First-principles data

AsH2(tBu) adsorbed on α-cristobalite SiO2(101) with 4.9 single silanols per nm², undissociated, 0.61 molecules/nm² by ωB97M-V//r²SCAN+rVV10 (remark: the same calculation in r2SCAN+rVV10 missed its lab check) → adsorption energy, defined as E(adsorbate/surface) − E(surface) − E(free adsorbate) -0.55 eV
AlCl3 adsorbed on chlorinated α-Al2O3(0001), with 5.1 terminal Cl and 5.1 bridging OH per nm², undissociated, 0.73 molecules/nm² by RPBE-D3//r²SCAN+rVV10 (remark: not checked against measurements; counts from the monomer, though the vapour can be largely dimers) → adsorption energy, defined as E(adsorbate/surface) − E(surface) − E(free adsorbate) -0.44 eV